Computed values

Task: estimate the DFT (PBE) result for GaAlN2 in R3m.
Answer: elastic-constant Debye temperature T$_{D}$ 722.9 K

Task: estimate the r2SCAN meta-GGA result for In$_{3}$P$_{2}$As in P3m1.
Answer: elastic-constant Debye temperature T$_{D}$ 282.9 K

Task: estimate the DFT (PBE) result for CaCdAsI in Pmm2.
Answer: elastic-constant Debye temperature T$_{D}$ 113.4 K

Experimentally, AlN (P63mc) has a Debye temperature of 1150 K (wurtzite).
Task: estimate the DFT (PBE) result for wurtzite AlN in P6$_{3}$mc.
Answer: elastic-constant Debye temperature T$_{D}$ 924.9 K

Task: estimate the DFT-LDA result for Cu$_{4}$InGa$_{3}$O$_{8}$ in C2/m.
Answer: elastic-constant Debye temperature T$_{D}$ 442.9 K

As measured, TiO2 (rutile, P42/mnm) has a Debye temperature of 726 K (derived from elastic constants).
Q: What does MACE-MPA-0+D3(BJ) (machine-learned potential) give for anatase (TiO$_{2}$)?
A: The elastic-constant Debye temperature T$_{D}$ is 560.8 K.

Q: What does DFT (PBE) give for δ-WN in P-6m2?
A: The elastic-constant Debye temperature T$_{D}$ is 492.8 K.

Q: What does DFT (PBEsol) give for CdGeO3 in R-3c?
A: The elastic-constant Debye temperature T$_{D}$ is 538.8 K.

In the lab, AlP (F-43m) shows a Debye temperature of 687 K (300 K).
Q: What does DFT (PBEsol) give for AlP in R-3m?
A: The elastic-constant Debye temperature T$_{D}$ is 510.6 K.

Task: estimate the rVV10 result for CrN in I4/mmm.
Answer: elastic-constant Debye temperature T$_{D}$ 779.8 K

Task: estimate the r2SCAN meta-GGA result for InAl$_{3}$O$_{6}$ in R3.
Answer: elastic-constant Debye temperature T$_{D}$ 769.8 K

As measured, PbTe (Fm-3m) has a Debye temperature of 127 K (NaCl type, 298 K, diffraction, X-ray Debye-Waller factors).
Q: What does DFT (PBEsol) give for rock-salt PbTe?
A: The elastic-constant Debye temperature T$_{D}$ is 185.9 K.

Q: What does SevenNet-l3i5+D3(BJ) (machine-learned potential) give for B$_{5}$P$_{2}$As$_{2}$Sb in Imm2?
A: The elastic-constant Debye temperature T$_{D}$ is 539.7 K.

Task: estimate the DFT (PBEsol) result for ScAu$_{2}$ in P6/mmm (at 3 GPa).
Answer: elastic-constant Debye temperature T$_{D}$ 156.6 K

Task: estimate the DFT (PBE) result for L12 PdCo$_{3}$.
Answer: elastic-constant Debye temperature T$_{D}$ 451.6 K

Experiment gives Ge (diamond, Fd-3m) a Debye temperature of 370 K.
Q: What does DFT-LDA give for Ge-III?
A: The elastic-constant Debye temperature T$_{D}$ is 357.3 K.